Simulation summary

ωB97M-V//ωB97X-D3(BJ) run on dissociative attachment process e + C2F3Br → F⁻ + CFBrCF in the gas phase, parent molecule: bromotrifluoroethylene (remark: not checked against measurements) finished: thermodynamic threshold (T = 0 K) = 2.13 eV
rev-vdW-DF2 run on the reaction HfNBr2* → HfNBr* + Br* on Hf/N-terminated HfN(100) (remark: the program warned about an electronic state) finished: TS Hf···Br distance (bond cleavage) = 3.55 Å, ν‡ (magnitude of the imaginary frequency, fixed slab) = 43 cm^-1, q_Bader(ads) at the TS = -1.34 e, ZPVE correction to the forward barrier height = -0.02 eV
r2SCAN+rVV10//rev-vdW-DF2 run on surface-bound NH2 on the mixed Co/Si-terminated (100) plane of CoSi, surface cell area 1.17 nm² (remark: not checked against measurements; the energy of spin polarization is rev-vdW-DF2's; the slab's lower magnetic state isn't used) finished: integral formation energy per adsorbate at 0.9 nm⁻², NH3(g)/H2(g) references = -1.05 eV, integral formation energy per adsorbate at 3.4 nm⁻², NH3(g)/H2(g) references = -0.94 eV, integral formation energy per adsorbate at 5.1 nm⁻², NH3(g)/H2(g) references = -0.87 eV
r2SCAN+rVV10 run on aluminum- and gadolinium-doped Pca2_1 Hf0.5Zr0.5O2 with the two dopants on 6.25% and 6.25% of the cation sites respectively and 3.12% of the O sites vacant for charge compensation, cell and ions relaxed to zero stress, single Hf14Zr14Al2Gd2O62 SQS cell, single-domain state, 1 along the long axis, 3 along P measured from the fluorite phase (remark: not checked against measurements; uncertain, as one strain is very soft) finished: 31 component of the piezoelectric strain tensor d = 6.4 pm/V, 32 component of the piezoelectric strain tensor d = -4.8 pm/V, 15 component of the piezoelectric strain tensor d = -3.6 pm/V, 24 component of the piezoelectric strain tensor d = 28.7 pm/V
rev-vdW-DF2//r2SCAN+rVV10 run on atomic H adsorbed on Ge(111), with one H on each top Ge atom, coverage 0.80 per nm², reacted: H2 (with H from the surface, unbound) (remark: not checked against measurements; other products may be lower) finished: E_ads for reactive adsorption from the gas phase (negative if exothermic) = -1.72 eV
optB86b-vdW on r2SCAN geometries run on titanium diboride (P6/mmm, hexagonal), Cu dissolved, chemical potentials bounded by the elemental phases or spontaneous vacancy formation, competing compounds not considered (remark: the same calculation in r2SCAN missed its lab check; may not be converged with the cell's size; this route is in doubt) finished: Q (V_Ti mechanism, equilibrium, Ti-rich, from the most stable site) = 13.18 eV, equilibrium activation energy for diffusion by the Ti vacancy mechanism, relative to its most stable site (B-rich limit) = 6.79 eV
r2SCAN + Landauer transport run on F at the Σ11 (113)[1-10] STGB in fcc Ir, sitting substitutionally on Ir positions, solute excess counted as 8.16 solute atoms per nm² (remark: this method missed its lab check on pure metals' clean boundaries; the solute changed the boundary's structure; may not be converged) finished: segregation-induced change in GB specific resistance = 0.592 fΩ m², specific resistance = 0.878 fΩ m², mean electron reflection probability = 64.1 %, conductance per area from the Landauer formula = 0.7305 ×10¹⁵ S/m²
r2SCAN run on amorphous 1:4:1 indium-gallium-zinc oxide, O atom (bonded to 3 Ga; 3.81 Å from the defect) at interstitial H (charge -1; as a hydroxyl; nearest metals Ga at 2.4 Å, Zn at 2.5 Å, Zn at 2.5 Å, Ga at 2.8 Å and In at 3.0 Å) (remark: not checked against measurements; a learned potential made the glass; it may ionize in a larger cell; metals trap two of the electrons, and in HSE06 such forms are almost never as stable as charge +1; without the cell's charged background, about 0.2 eV higher per unit of positive charge; with the core hole its sign may differ) finished: initial-state oxygen 1s core-electron binding energy minus its mean value in the film without defects = 0.23 eV, ΔE_B(O 1s, initial state) with respect to the same site in the defect-free cell = 0.00 eV
r2SCAN+rVV10 run on greenockite (cadmium sulfide), Ti at an interstitial site (Ti(i)) finished: nearest-neighbour distance d_NN of Ti (neighbour: S), charge +3 = 2.39 Å, nearest-neighbour distance d_NN of Ti (neighbour: S), charge +2 = 2.69 Å, nearest-neighbour distance d_NN of Ti (neighbour: S), charge +1 = 2.73 Å
r2SCAN run on monoclinic HfO2 (P21/c), Zr on Hf's site next to interstitial O, charge 0, on the O site with 3 Hf at 2.04 to 2.14 Å, atom: Zr with 8 O at 2.08 to 2.31 Å, part of the defect finished: QTAIM atomic charge of Zr in the ground state = 2.66 e
HSE06 run on gallium nitride, substitutional As impurity at the N site (As(N)), charge +1, spin 1/2, about C1 symmetry, nucleus: Ga with 3 N at 1.92 to 1.93 Å and 1 As at 2.29 Å, 2.29 Å from the atom with the most spin (remark: the isotropic part lacks core polarization) finished: ⁶⁹Ga principal hyperfine coupling constant (smallest in magnitude) = -45.8 MHz, intermediate-magnitude principal value of the ⁶⁹Ga hyperfine tensor = -47.2 MHz, largest-magnitude principal value of the ⁶⁹Ga hyperfine tensor = -51.7 MHz
r2SCAN + Boltzmann transport with electron-phonon scattering run on Heusler LuCu2In (Fm-3m, cubic) (remark: this method missed its lab check on Hall coefficients for a constant mean free path; may not be converged; the functionals disagree on the Hall coefficient's sign) finished: ordinary R_H at 295 K (low-field limit, negative if electron-like) = -0.047 ×10⁻¹⁰ m³/C
RPBE ΔSCF on r2SCAN+rVV10 geometries run on gaseous tin tetrafluoride (SnF4), Sn atom (bonded to 4 F), isolated molecule (remark: its calibration, in a metal, may not carry over) finished: Sn 3d5/2 BE (vs. E_vac, one-point calibration to experiment) = 495.76 eV
scalar-relativistic r2SCAN run on isolated neutral Na–Al atom pair, lowest state identified, spin-unrestricted SCF finished: net number of unpaired electrons at 1.4 Å = 2, net number of unpaired electrons at 1.5 Å = 2, net number of unpaired electrons at 1.6 Å = 2, net number of unpaired electrons at 1.8 Å = 2, net number of unpaired electrons at 2 Å = 2, net number of unpaired electrons at 2.2 Å = 2
rev-vdW-DF2 run on decomposition CH3CH2CH2CH* → CH3CH2CH2C* + H* over Al-terminated γ-TiAl(110) finished: TS C···H distance (bond cleavage) = 1.65 Å, ν‡ (magnitude of the imaginary frequency, fixed slab) = 907 cm^-1, q_Bader(ads) at the TS = -2.00 e, ZPVE correction to the forward barrier height = -0.15 eV
r2SCAN run on amorphous InGaZnO4, H atom (neighbours Zn at 1.62 Å (which has 2 O); nearest O at 2.93 and 2.94 Å; H at 1.80 Å) with the most spin in its sphere at an O vacancy holding two H (charge +1; as two H on metals; the missing O was bonded to 1 Ga and 2 Zn; nearest metals Zn at 1.7 Å, Zn at 2.6 Å, Ga at 3.5 Å, Zn at 3.5 Å and Zn at 3.5 Å) (remark: a learned potential made the glass; this form is never the stable one in HSE06) finished: s-like net spin within the atom's PAW radius = 0.185 electrons
r2SCAN ΔSCF on r2SCAN+rVV10 geometries run on amorphous SiO2 with 4.1 OH per nm², surface O atom (bonded to Si, and to Si of the adsorbate; 0.4 Å below the adsorbate-free surface's top heavy atom) beside the adsorbed product of the step O-H* + SiH2(NEt2)2 → O-SiH2(NEt2)* + HNEt2, coverage 0.69 per nm² (remark: its lab check passed, but had no case like this; one small patch, and a learned potential made the glass; the surface is metastable, as it has a lower form; the product may have lower forms) finished: O 1s BE (vs. E_vac of the adsorbate-free surface, one-point calibration to experiment) = 538.13 eV, O 1s chemical shift referenced to the substrate's own O 1s line = -0.08 eV, ΔBE_initial(O 1s) vs. substrate peak = -0.11 eV, final-state term of ΔE_B(O 1s) relative to the substrate peak = 0.03 eV
r2SCAN-D4//ωB97X-D3(BJ) run on gas-phase dissociation GaMe2(CH2Ph) → GaMe2 + CH2Ph (remark: not checked against measurements) finished: energy required to break the bond at T = 0 K = 2.48 eV
r2SCAN run on 4H-silicon carbide (P6_3mc, hexagonal), vacancy–H complex (v(C)–H(i)), 4H polytype, charge -1, C1 symmetry, local vibrational mode: the 2nd highest of 2, a bend or wag of H across its bonds to Si and Si finished: harmonic vibrational frequency = 1051 cm^-1, harmonic frequency calculated in the 96-atom host supercell = 1044 cm^-1
PBE0-D3(BJ)//ωB97X-D3(BJ) run on dissociative attachment process e + BiOF → O⁻ + BiF in the gas phase (remark: not checked against measurements) finished: thermodynamic threshold (T = 0 K) = 2.06 eV
optB88-vdW//r2SCAN+rVV10 run on hydroxylated m-ZrO2(-111), bridging OH coverage 4.5 nm⁻², MoO2Cl2 adsorbed on a full inhibitor layer of butanal (bound by butanal + H* → C4H9O*; 3.0 per nm²), less one molecule per cell,, 1.33 nm² supercell (remark: not checked against measurements) finished: molecular adsorption energy (negative if bound) = -2.10 eV
HSE06 ΔSCF on r2SCAN geometries run on amorphous 1:3:6 indium-gallium-zinc oxide, O atom (neighbours Ga at 1.86 Å (which has 4 O), Zn at 1.95 Å (4 O), Zn at 2.00 Å (3 O), Zn at 2.24 Å (4 O); 2.69 Å from the defect) at an O vacancy (charge 0; the missing O was bonded to 4 Zn; nearest metals Zn at 1.6 Å, Zn at 1.7 Å, Zn at 1.8 Å, Zn at 1.9 Å and Zn at 2.7 Å) (remark: not checked against measurements; a learned potential made the glass) finished: O 1s binding energy relative to the average for oxygen in the defect-free film = -0.13 eV
r2SCAN run on cubic (B1) Al0.67Sc0.33N with 18.8% Zn on the cation sublattice and 6.25% compensating vacancies on the N sublattice, cell and ions relaxed to zero stress, single Al23Sc16Zn9N45 SQS cell (remark: the same calculation in r2SCAN+rVV10 missed its lab check) finished: energy relative to the wurtzite phase = 91.4 meV per formula unit
rev-vdW-DF2 run on carbon-depositing step CNH2* → NH2* + C* on the (0001) face of cobalt (remark: this method missed its lab check) finished: intrinsic activation energy of the surface step, from the adsorbed reactant = 1.62 eV